Calculated properties

compound & case & method & remark & ⁶⁷Zn NQCC (C_Q) [MHz] & asymmetry η_Q of the quadrupole coupling tensor \\
\hline
underdense amorphous InGaZnO4 of density 4.75 g/cm³ & Zn atom (bonded to 4 O; 3.97 Å from the defect) at interstitial H (charge -1; as a hydroxyl; nearest metals Ga at 2.5 Å, Zn at 2.5 Å, Ga at 2.9 Å, Zn at 2.9 Å and Zn at 3.2 Å) & r2SCAN & such values missed their lab check; a learned potential made the glass; metals trap two of the electrons, and in HSE06 such forms are almost never as stable as charge +1; includes a lasting rearrangement of the glass & 23.6 & 0.32 \\